According to rev-vdW-DF2, EtCp adsorbed on Ni/Si-terminated NiSi(111) has a net QTAIM charge on the adsorbate of -1.70 e, a ΔΦ upon adsorption (1 adsorbate per 1.16 nm²) of -0.77 eV and a highest harmonic vibrational frequency of the adsorbate of 3104 cm-1.
According to rev-vdW-DF2, CCCCC adsorbed on the Rh (111) facet has a net QTAIM charge on the adsorbate of -0.93 e, a ΔΦ upon adsorption (1 adsorbate per 1.01 nm²) of -0.15 eV and a highest harmonic vibrational frequency of the adsorbate of 1646 cm-1.
According to r²SCAN+rVV10, BuSH adsorbed on Si0.5Ge0.5(100)-(2×1), with one H on each dimer atom (molecularly adsorbed at 0.82 per nm²) (remark: one random arrangement of the alloy) has a net atoms-in-molecules (Bader) charge on the adsorbate of 0.00 e and a vacuum level shift ΔE_vac due to adsorption of -0.32 eV.
At the rev-vdW-DF2 level, atomic hydrogen on the silicon-terminated (112) face of tetragonal MoSi2 precovered with chlorine at 4.8 atoms/nm² (in-plane cell area 1.24 nm²) shows a net QTAIM charge on the adsorbate of -0.33 e, a Δφ on adsorption of -0.04 eV and a highest harmonic vibrational frequency of the adsorbate of 1742 cm-1.
At the r²SCAN+rVV10 level, O2 adsorption on fluorinated monoclinic HfO2(001), bridging F coverage 7.6 nm⁻² (molecularly adsorbed at 0.95 per nm²) (remark: one of several forms of this termination; the surface is metastable, as it has a lower form) shows a net atoms-in-molecules (Bader) charge on the adsorbate of 0.00 e, a vacuum level shift ΔE_vac due to adsorption of -0.22 eV and an adsorbate magnetic moment, Hirshfeld spin analysis, magnitude of 1.95 Bohr magnetons.
According to r²SCAN+rVV10, SiH3Cl on H-covered Ru(0001) (θ_H = 1 ML, fcc hollows) (molecularly adsorbed at 0.99 per nm²) has a net atoms-in-molecules (Bader) charge on the adsorbate of -0.01 e and a ΔΦ of -0.12 eV.
According to r²SCAN+rVV10, SiH2(NMe2)2 adsorbed on bare α-Al2O3(0001) (coverage 0.73 per nm², intact) (remark: partly dissociated, with a bond stretched by over 18%; a bond of the surface opens) has a net atoms-in-molecules (Bader) charge on the adsorbate of 0.01 e and a vacuum level shift ΔE_vac due to adsorption of -0.41 eV.
At the r²SCAN+rVV10 level, O2 adsorbed on bare W(110) (coverage 0.88 per nm², intact) (remark: at best metastable, as a reacted form is lower in r2SCAN+rVV10) shows a net atoms-in-molecules (Bader) charge on the adsorbate of -0.71 e, a ΔΦ of 0.48 eV and an adsorbate magnetic moment, Hirshfeld spin analysis, magnitude of 0.00 Bohr magnetons.
According to r²SCAN+rVV10, benzaldehyde adsorbed on TiN(111), with a full layer of O in the places of the next N, and H on one O in three (molecularly adsorbed at 1.08 per nm²) (remark: an idealized termination; a bond of the surface opens) has a net atoms-in-molecules (Bader) charge on the adsorbate of -0.86 e and a ΔΦ of 0.76 eV.
At the r²SCAN+rVV10 level, HBr adsorbed on NH2/NH3-terminated AlN(0001), 3 NH2 and 1 NH3 per 4 top Al atoms (molecularly adsorbed at 1.00 per nm²) (remark: the slab has an unscreened polarization field; at best metastable, as a reacted form is lower in r2SCAN+rVV10) shows a net atoms-in-molecules (Bader) charge on the adsorbate of -0.02 e and a vacuum level shift ΔE_vac due to adsorption of -0.17 eV.
At the r²SCAN+rVV10 level, Si(OEt)4 adsorbed on bare cubic TaN(100), distorted (molecularly adsorbed at 0.65 per nm²) (remark: the thin slab distorts; the surface is metastable, as it has a lower form) shows a net atoms-in-molecules (Bader) charge on the adsorbate of -0.04 e and a ΔΦ of -0.87 eV.
According to r²SCAN+rVV10, CF3 on am-SiO2 with a surface OH concentration of 4.1×10¹⁴ cm⁻² (molecularly adsorbed at 0.69 per nm²) (remark: one small patch, and a learned potential made the glass; the surface is metastable, as it has a lower form; at best metastable, as a reacted form is lower in r2SCAN+rVV10) has a net atoms-in-molecules (Bader) charge on the adsorbate of -0.02 e, a vacuum level shift ΔE_vac due to adsorption of -0.02 eV and an adsorbate magnetic moment, Hirshfeld spin analysis, magnitude of 0.97 Bohr magnetons.